Computed values

We ran MACE-MPA-0 (machine-learned potential) on Ti₂TaV₃C₄ (P-3m1, #164) (remark: without LO-TO splitting) and found that its top optical phonon is 619 cm⁻¹. We ran SevenNet-l3i5 (machine-learned potential) on HfMn₂P₂ (I4/mmm, #139) (remark: doubtful: it relaxed to a cell whose proportions differ from the given one's by over 8%; without LO-TO splitting) and found that its top optical phonon is 442 cm⁻¹. We ran PET-OMAD-S (machine-learned potential) on LiZnBN₂ (I-4m2, #119) (remark: without LO-TO splitting) and found that its top optical phonon is 1701 cm⁻¹. We ran PET-OMat-S (machine-learned potential) on Rb₃TcH₆ (Fm-3m, #225) (remark: without LO-TO splitting) and found that its top optical phonon is 1705 cm⁻¹. We ran HSE06+D3(BJ) on C₂H₇N₃O₂ (P-1, #2) (at 4 GPa) (remark: without LO-TO splitting) and found that its top optical phonon is 3349 cm⁻¹. We ran PET-OMat-S (machine-learned potential) on Ni2AgSb (P4/mmm) (remark: without LO-TO splitting) and found that its top optical phonon is 200 cm⁻¹. When MnFe₃Al₂ (Cmmm, #65) is calculated with PET-OMat-S (machine-learned potential) (remark: without LO-TO splitting), the top optical phonon is 388 cm⁻¹. We ran MACE-MPA-0 (machine-learned potential) on Pb₃Hg₃S₄Te₂ (P3m1, #156) (remark: without LO-TO splitting) and found that its top optical phonon is 219 cm⁻¹. We ran DFT (PBEsol) on CdZnSSe (R3m) (remark: without LO-TO splitting) and found that its top optical phonon is 299 cm⁻¹. When CdHg₂Zn₂Te₅ (R3m, #160) is calculated with SevenNet-l3i5 (machine-learned potential) (remark: without LO-TO splitting), the top optical phonon is 167 cm⁻¹. We ran DFT (PBEsol) on ScNbO₄ (Cmmm, #65) (+1.6% uniaxial strain along [100], other dimensions held) (remark: without LO-TO splitting) and found that its top optical phonon is 771 cm⁻¹. We ran PET-OMat-S (machine-learned potential) on WPt₆Ti₅ (Cmmm, #65) (remark: without LO-TO splitting) and found that its top optical phonon is 271 cm⁻¹. We ran MACE-MPA-0 (machine-learned potential) on Hf₃Co₂Ru₂Si₅ (Pmm2, #25) (remark: without LO-TO splitting) and found that its top optical phonon is 487 cm⁻¹. We ran MACE-MPA-0 (machine-learned potential) on LaNi₄Ge (Cmmm, #65) (remark: without LO-TO splitting) and found that its top optical phonon is 270 cm⁻¹. We ran PET-OMat-S+D3(BJ) (machine-learned potential) on SbAlBr6 (C2/m) (remark: without LO-TO splitting) and found that its top optical phonon is 445 cm⁻¹. We ran SevenNet-0 (machine-learned potential) on Mn₃CoNi₁₂ (P4/mmm, #123) (remark: without LO-TO splitting) and found that its top optical phonon is 286 cm⁻¹.